Formula & Symmetry & System & Theory & Result \\
\hline
Y$_5$GaS$_4$ & No. 87 & element: Y & r²SCAN, harmonic & r2SCAN frequency of the lowest optical mode at Γ (negative values denote imaginary frequencies) 106 cm-1; highest optical phonon frequency at the Gamma point calculated with r2SCAN without LO/TO splitting 267 cm-1; lowest cell-doubling phonon frequency (r2SCAN, negative if imaginary) 66 cm-1; softest unstable phonon frequency calculated with the r2SCAN functional (negative, or 0 if there is none) 0 cm-1; max. phonon freq. (r2SCAN) 278 cm-1; r2SCAN phonon frequency averaged over all modes 186 cm-1 \\
Th6Mn23 & Fm-3m & - & DFT (r2SCAN) & site magnetic moment (max.) 3.82 μB; saturation magnetisation μ_0M_s 0.65 T; abs(P(E$_F$)) 2 %; E(lowest non-FM order) − E(FM) -238 meV per magnetic atom \\
LaMgGeSi & I41/amd & - & DFT (r2SCAN) & calculated band gap 0.0 eV \\
Ta$_6$Mo$_5$Pt & No. 71 & - & anisotropic Eliashberg theory in r²SCAN & anisotropic Migdal–Eliashberg critical temperature T$_c$ calculated with r²SCAN 0.0 K \\